Simulation summary

optB88-vdW on rev-vdW-DF2 geometries gives an ordered monolayer of the carboxylic acid C7H5F9O2 (R-COOH → RCOO* + ½ H2, R = 1H,1H,2H,2H-perfluorohexyl) on bare Al(111) (2.42 molecules per nm², 1 per cell) (remark: not checked against measurements; a thicker slab binds a little more weakly) a reaction energy per molecule (from the uncoated surface and the gas, negative if favourable) of -2.54 eV.